{"compound": "amorphous indium-gallium oxide (1:2 In:Ga)", "system": "O atom (bonded to 3 Ga at 1.83 to 1.92 Å), quenched structure 5, no defects", "method": "r²SCAN with semicore states", "remark": "such values missed their lab check; a learned potential made the glass", "C_Q(¹⁷O) [MHz]": 4.95}
{"compound": "Si2Cl6 on GaN(0001) where each top Ga atom carries either NH2 (three in four) or NH3 (one in four)", "system": "coverage 0.95 per nm², reacted: split into Si2NH2Cl5 (with NH2 from the surface, unbound) and Cl (on Ga), 1 Si-Cl bond opened", "method": "ωB97M-V//r²SCAN+rVV10", "remark": "not checked against measurements; the slab has an unscreened polarization field; other products may be lower", "energy change on reactive adsorption of the gas-phase molecule (negative if exothermic) [eV]": -1.69}
{"compound": "W-doped Σ17(410)[001] symmetric tilt grain boundary in fcc Cu", "system": "one impurity atom per 0.79 nm²", "method": "DFT (r2SCAN)", "remark": "only its sign was checked against measurements", "change in ideal work of separation per segregant atom, Rice-Wang thermodynamic model, segregant at its most favourable site on either fracture surface (negative if embrittling) [eV]": 0.28, "change in ideal work of separation per area, solute in its most stable free-surface site on either side [J m⁻²]": 0.06}
{"compound": "gas-phase dissociation LaEt2(OH)⁻ → LaEt2 + OH⁻", "method": "ωB97M-V//ωB97X-D3(BJ)", "remark": "not checked against measurements", "ΔE_diss(0 K) [eV]": 3.97}
{"compound": "HfO2 in the antipolar Pbca structure with a cation-site Ce doping level of 12.5%", "system": "in-plane cell vectors of the polar phase's (111) plane scaled by -2% biaxial strain, own orientation of lowest energy, one special quasi-random Hf28Ce4O64 cell", "method": "DFT (LDA)", "remark": "not checked against measurements", "smallest of the three pseudocubic lattice parameters [Å]": 4.986, "b_pc (a_pc ≤ b_pc ≤ c_pc) [Å]": 5.033, "longest pseudocubic axis [Å]": 5.170}
{"compound": "amorphous In-Ga oxide (In:Ga = 1:5)", "system": "metal with the most spin at an O vacancy holding one H (charge 0; with one electron trapped on metals)", "method": "DFT (r2SCAN)", "remark": "not checked against measurements; a learned potential made the glass; this method's Ga and In couplings were 30 to 70% too small in two measured radicals; the isotropic part lacks core polarization; such forms are almost never the stable ones; some sites may ionize in a larger cell", "⟨A_iso(⁶⁹Ga)⟩ over 17 sites where that is Ga [MHz]": 2608, "isotropic ⁶⁹Ga hyperfine coupling, lowest of 17 sites where that is Ga [MHz]": 1089, "maximum Fermi contact coupling A_iso of ⁶⁹Ga over the 17 sites where that is Ga [MHz]": 3895, "site-to-site 1σ variation in the isotropic hyperfine coupling of ⁶⁹Ga over the 17 sites where that is Ga [MHz]": 858, "isotropic ⁶⁹Ga hyperfine coupling (mean over the 13 sites where it's bonded to 3 O) [MHz]": 2730, "isotropic ⁶⁹Ga hyperfine coupling (mean over the 4 sites where it's bonded to 4 O) [MHz]": 2211}
{"compound": "H2 adsorbed on Si-terminated PtSi(011) (axes b < a < c) with 12.7 Pt per nm² adsorbed beforehand", "system": "slab area 1.58 × 10⁻¹⁴ cm² per cell", "method": "RPBE//rev-vdW-DF2", "remark": "the same calculation in rev-vdW-DF2 missed its lab check on clean surfaces; the surface itself rearranges; the layer rearranges into a lower form than its reference; it may split as it lands; an adsorbed state may be short-lived; the layer is metastable; it binds differently on the clean surface", "weakening of adsorption relative to the clean surface (positive if weaker) [eV]": 0.09}
{"compound": "GaMe3 adsorbed on bare InAs(110)", "system": "coverage 0.64 per nm², intact", "method": "r²SCAN+rVV10", "surface deformation energy [eV]": 0.13, "energy cost of distorting the adsorbate from its free geometry to its adsorbed geometry [eV]": 0.36, "E_int between the deformed adsorbate and surface [eV]": -1.56, "nonlocal dispersion contribution to the adsorption energy [eV]": -0.36}
{"compound": "HfO2 (polar orthorhombic, No. 29) doped with Ba and Nb on 6.25% and 12.5% of the cation sites respectively", "system": "relaxed lattice parameters and positions (zero stress), one Hf26Nb4Ba2O64 SQS, no configurational averaging", "method": "DFT (r2SCAN)", "remark": "not checked against measurements", "unit-cell parameter a [Å]": 5.293, "lattice constant b [Å]": 5.076, "lattice constant c [Å]": 5.089}
{"compound": "fluorinated monoclinic ZrO2(-111) surface at a F coverage of 18.0 nm⁻²", "system": "ligand transfer F* + Al(C2H5)3 → C2H5* + AlF(C2H5)2, which hands C2H5 to a top Zr atom (originally bonded to 5 F and 3 O), periodic surface cell, 1.33 nm² in area", "method": "HSE06-D3(BJ)//r²SCAN+rVV10", "remark": "not checked against measurements; the starting site has a lower form; the surface is metastable, as it has a lower form", "relative energy of the most stable bound configuration found, referenced to the separated reactants [eV]": -2.11, "reaction energy from the most stable bound state found to the separated products [eV]": 2.12}
{"compound": "an O dangling bond (backed by one Si) with added H near the interface of amorphous SiO2 on monolayer MoS2", "system": "0.8 Å into the amorphous SiO2 from interface 2", "method": "HSE06+D3(BJ)", "remark": "one site in one model; a lower structure may be missing; this method missed its lab check", "binding energy (positive if bound) relative to interstitial H 5.1 Å into the amorphous SiO2 (Fermi level at mid-gap of monolayer MoS2) [eV]": 3.46, "binding energy (positive if bound) relative to interstitial H 5.1 Å into the amorphous SiO2 (Fermi level at the CBM of monolayer MoS2) [eV]": 3.01}
{"compound": "AuAl2 (purple gold)", "space_group": "#225", "system": "Sb diffusing by the vacancy mechanism, at an Al lattice site with a paired Al vacancy, rich limits bounded by the pure elements or by spontaneously forming vacancies, no competing compounds included", "method": "PBEsol on r²SCAN geometries", "remark": "the same calculation in r2SCAN missed its lab check; diffusion in real samples may be far faster", "Q with thermal equilibrium vacancies (Au-rich limit) [eV]": 1.78, "Q with thermal equilibrium vacancies (Al-rich limit) [eV]": 2.46}